First-principles data

| Formula | Symmetry | System | Functional | Average volume per atom [Å³ per atom] |
|---|---|---|---|---|
| SrPdSb | P-6m2 | +1% uniaxial strain along [1-100] | r2SCAN | 27.2 |
| FeB-type titanium monosilicide | Pnma | under biaxial strain of +1% in the (001) plane | LAK | 15.2 |